DFT results

Q: What does r²SCAN+rVV10 give for a gain peak (mostly the O-H stretch of OH bonded to Hf; the 2nd highest in wavenumber of 3 such) in the infrared difference spectrum (after less before, reacting groups only, field normal to the surface, 20 cm-1 line width) of the step O-Hf(C5H5)(OH)2* + H2O → O-Hf(OH)3* + CpH (earlier: HfCp(NMe2)3 binds at O-H and loses NMe2 as HNMe2, then H2O replaces the grafted group's NMe2 with OH, releasing HNMe2 (twice)) on hydroxylated α-cristobalite SiO2(101) (single silanols, 4.9 OH/nm²) (1.6 nm² supercell) (remark: such values missed their lab check in r2SCAN+rVV10; the product may have lower forms)?
A: The harmonic frequency ω is 3868 cm⁻¹.

Q: What does DFT (PBEsol) give for the band of the antisymmetric Ru-C stretch of CH2 bonded to C and Ru (2 modes per cell) at the reacting site after the step Ru(dmbd)(CO)3 → Ru(dmbd)(CO)2* + CO* (dmbd = 2,3-dimethylbutadiene) on bare (110)-oriented Mo (1.1 nm² supercell) (remark: such values missed their lab check in r2SCAN+rVV10; the product may have lower forms)?
A: The intensity-weighted band center in the harmonic approximation is 350 cm⁻¹.

Task: estimate the detailed balance with unit sticking on rev-vdW-DF2 result for Al(N(CH3)2)2(dmap) adsorbed on Al/Cu-terminated η2-CuAl(001) (axes b < c < a) (dmap: 1-dimethylamino-2-propoxide) (remark: this method missed its lab check on binding energies).
Answer: log₁₀ of the desorption rate coefficient in s⁻¹ at 200 °C -12.4, log₁₀ of the desorption rate coefficient in s⁻¹ at 300 °C -6.4 and log₁₀ of the desorption rate coefficient in s⁻¹ at 400 °C -2.2

Task: estimate the LAK on r²SCAN geometries result for an O atom (bonded to 2 Ga and 1 Zn; 2.95 Å from the defect) at an O vacancy (charge +2; the missing O was bonded to 3 Ga; nearest metals Ga at 1.9 Å, Ga at 2.8 Å, Ga at 2.9 Å, Ga at 3.1 Å and Ga at 3.6 Å) in amorphous gallium-zinc oxide (5:1 Ga:Zn) (remark: such values missed their lab check; a learned potential made the glass; includes a lasting rearrangement of the glass).
Answer: ¹⁷O quadrupolar coupling constant C_Q 4.06 MHz

Task: estimate the r²SCAN-D4//ωB97X-D3(BJ) result for the precursor complex in the gas-phase ligand metathesis of TiH3Br with AlH3 giving TiH4 and AlH2Br (multiplicity: singlet) (remark: not checked against measurements).
Answer: ΔH(298 K) relative to separated reactants -193.5 kJ mol⁻¹

Q: What does DFT (r2SCAN) give for an O atom (bonded to 2 In and 2 Zn; 3.74 Å from the defect) at interstitial H (charge -1; as H on metal; nearest metals Zn at 1.7 Å, In at 1.9 Å, Zn at 2.7 Å, Zn at 2.8 Å and Zn at 3.0 Å) in amorphous indium-zinc oxide (1:5 In:Zn) (remark: not checked against measurements; a learned potential made the glass; usually not the lowest form at this charge; includes a lasting rearrangement of the glass; without the cell's charged background, about 0.2 eV higher per unit of positive charge; with the core hole its sign may differ)?
A: The initial-state O 1s core-level shift (CLS) from the mean O binding energy in the defect-free film is 0.08 eV and the initial-state oxygen 1s core-electron binding energy minus that of the same atom without the defect is 0.26 eV.

Q: What does DFT (r2SCAN) give for InSb:C (F-43m, N_C = 9.0×10²⁰ cm⁻³, 6.25% of Sb sites) (neutral dopants in a periodic supercell, lattice constants fixed at the undoped r2SCAN+rVV10 values, without SOC) (remark: not checked against measurements)?
A: The energy of the VBM above the Fermi level for the undoped host at the same hole concentration, assuming rigid bands is 0.307 eV and the DOS at the Fermi level in the rigid-band approximation (undoped host, same hole density) is 4.8e+21 per eV per cm³.

Task: estimate the DD-PBE0 on HSE06 geometries result for the vacancy-tin pair (VGa–SnGa) in zinc-blende GaAs (F-43m) (charge 0, spin 1, about Cs symmetry, nucleus: As with 3 Ga at 2.44 to 2.46 Å, 3.71 Å from the atom with the most spin, mean of 2 alike) (remark: probably depends on the cell's size; rough, as it's sensitive to the k-mesh).
Answer: CQ(⁷⁵As) 30.1 MHz

Q: What does DFT (r2SCAN) give for the vacancy-phosphorus pair (VSi–PSi) in 4H-SiC (P6_3mc) (hk configuration on the Si sublattice, M = 2 μB (q = +1) and 3 μB (q = 0), metastable geometry in the +1 charge state) (remark: the same atoms are lower as another defect; may be a broken-symmetry spin state; the spin is unsure; such values missed their lab check)?
A: The Franck–Condon relaxation energy in charge state +1 after a vertical transition from charge state 0 is 0.24 eV, the Huang-Rhys parameter for charge state +1, from the relaxed geometry of charge state 0 is 3.5, the effective vibrational quantum ħΩ at charge +1 along the generalized coordinate Q between charge states +1 and 0 is 54 meV, the Franck–Condon relaxation energy in charge state 0 after a vertical transition from charge state +1 is 0.23 eV, the Huang-Rhys parameter for charge state 0, from the relaxed geometry of charge state +1 is 3.5 and the effective vibrational quantum ħΩ at charge 0 along the generalized coordinate Q between charge states +1 and 0 is 53 meV.

Q: What does harmonic transition-state theory on RPBE//rev-vdW-DF2 give for the reaction Ni(CH2CHCH2)(Cp)* → Ni(cyclo[CCHCHCHCH])(CH2CHCH2)* + H* on Al/Ni-terminated NiAl(110) precovered with 10.7 H per nm² (0.94 nm² surface supercell) (remark: may be too fast, as any rise to the separated fragments isn't counted)?
A: The log₁₀ of the reaction probability per gas-surface collision at 300 °C, without blocking by the layer is -19.3.

Task: estimate the transition-state theory with Eckart tunneling on PBE0-D3(BJ)//ωB97X-D3(BJ) result for the gas-phase oxidative addition Ir(MeC(NMe)2)(CO)2 + SiH2Cl2 → Ir(MeC(NMe)2)(SiH2Cl)Cl(CO)2 (Me-amd: N,N'-dimethylacetamidinate) (remark: the same calculation in ωB97M-V missed its lab check on rates; may be far slower at low pressure).
Answer: log10 k at 100 °C (high-pressure limit, k in cm³ molecule⁻¹ s⁻¹) -24.8, log10 k at 200 °C (high-pressure limit, k in cm³ molecule⁻¹ s⁻¹) -22.9, log10 k at 300 °C (high-pressure limit, k in cm³ molecule⁻¹ s⁻¹) -21.6 and log10 k at 400 °C (high-pressure limit, k in cm³ molecule⁻¹ s⁻¹) -20.7

Task: estimate the harmonic transition-state theory on RPBE//rev-vdW-DF2 result for AlCl3(ads) → AlCl2(ads) + Cl(ads) on RuAl(110) with mixed Al/Ru termination (remark: it probably has a faster way to split).
Answer: log₁₀ of the forward rate constant kf (s⁻¹) at 200 °C 10.9, log₁₀ of the forward rate constant kf (s⁻¹) at 300 °C 11.2, log₁₀ of the forward rate constant kf (s⁻¹) at 400 °C 11.5, log10 of the reverse reaction rate per site in s⁻¹ at unit coverages and 300 °C 11.2 and log10 of the reaction probability per gas-surface collision at 300 °C 0.0

Q: What does r²SCAN-D4//rev-vdW-DF2 give for the sublimation Cu3(C5BrF6N2)3(s) → Cu3(C5BrF6N2)3(g) (C5BrF6N2 has SMILES FC(F)(F)c1n[n-]c(C(F)(F)F)c1Br) (molecular crystal, P21/c, Z = 8 (primitive cell), ordered model of the disordered structure) (remark: the same calculation in rev-vdW-DF2 missed its lab check on differences between like compounds)?
A: The static sublimation energy without vibrational contributions is 185.4 kJ mol⁻¹, the heat of sublimation at 298 K (approximated as static energy − 2RT) is 180.4 kJ mol⁻¹ and the change in D4 dispersion energy on sublimation (static, gas minus crystal) is 118.7 kJ mol⁻¹.

Task: estimate the HSE06 on r²SCAN geometries result for the recoil ejection of HfCl from the surface of a-HfO2 with OH at 6.7 per nm², then chlorine-substituted (Cl for OH, 6.7 per nm²) (HfCl kicked collectively along the outward normal, 2 Hf–O + 3 Hf–Cl bonds to the surface, Hf depth 2.37 Å below the top atom, cell area 1.19 nm², 0 K) (remark: not checked against measurements; a learned potential made the glass).
Answer: ΔE for removal of neutral HfCl to infinity (all atoms frozen) 17.73 eV

Q: What does harmonic transition-state theory on r²SCAN+rVV10//rev-vdW-DF2 give for dissociation of adsorbed SiH3N(CH3)2 into SiH2N(CH3)2* and H* on the Ru/Si-terminated (110) surface of CsCl-type RuSi at a F precoverage of 12.3 nm⁻² (0.97 nm² surface supercell) (remark: the same calculation in rev-vdW-DF2 missed its lab check on clean surfaces' barriers; the surface itself rearranges; the layer rearranges into a lower form than its reference; an adsorbed state may be short-lived; it may split as it lands; the layer has a lower arrangement that the search missed; counts from the reactant's rearranged layer; may include a further rebuilding of the surface; may be too fast, as any rise to the separated fragments isn't counted)?
A: The log₁₀ of the forward rate constant kf (s⁻¹) at 200 °C is 7.8, the log₁₀ of the forward rate constant kf (s⁻¹) at 300 °C is 8.8 and the log₁₀ of the forward rate constant kf (s⁻¹) at 400 °C is 9.4.

Task: estimate the r²SCAN+rVV10 on rev-vdW-DF2 geometries result for an ordered monolayer of the phosphonic acid C7H9O3P (R-PO(OH)2 → RPO3H* + ½ H2, R = benzyl) on Al(111) (clean surface) (4.15 molecules per square nanometre, with 2 in the computational cell) (remark: not checked against measurements).
Answer: work function of the bare surface 4.15 eV